Crystal, Case, Method, Remark, ¹⁷O C_Q [MHz]
low-density amorphous InGaZnO4 (4.75 g/cm³), "O atom (bonded to 1 In, 2 Ga and 1 Zn; 2.86 Å from the defect) at interstitial H (charge -1; as H on metal; nearest metals Ga at 1.6 Å, Ga at 3.3 Å, Zn at 3.5 Å, Zn at 3.5 Å and Ga at 3.6 Å)", HSE06 on r2SCAN geometries, such values missed their lab check; a learned potential made the glass; usually not the lowest form at this charge; includes a lasting rearrangement of the glass, 2.54